First-principles data

With PBEsol on HSE06 geometries, we obtain for the carbon–hydrogen complex (C<sub>Si</sub>–H<sub>i</sub>) in 3C-SiC (F-43m, #216) (3C polytype, charge 0, spin 1/2, about C3v symmetry, nucleus: Si with 4 C at 1.87 to 1.95 Å, 3.06 Å from the atom with the most spin, mean of 6 alike) (remark: the isotropic part lacks core polarization) a ²⁹Si isotropic hf coupling (A<sub>xx</sub> + A<sub>yy</sub> + A<sub>zz</sub>)/3 of -7.11 MHz and a ²⁹Si dipolar hyperfine coupling T (A∥ = a<sub>iso</sub> + 2T) of -1.61 MHz. Calculations on the zinc–nickel complex (Zn<sub>Si</sub>–Ni<sub>i</sub>) in diamond cubic Si (Fd-3m, #227) (charge -1, spin 1/2, about Cs symmetry, nucleus: Si with 4 Si at 2.36 Å, 5.88 Å from the atom with the most spin, mean of 2 alike) with HSE06 hybrid DFT (remark: the isotropic part lacks core polarization) yield a ²⁹Si isotropic hf coupling (A<sub>xx</sub> + A<sub>yy</sub> + A<sub>zz</sub>)/3 of -17.1 MHz and a ²⁹Si dipolar hyperfine coupling T (A∥ = a<sub>iso</sub> + 2T) of -2.14 MHz.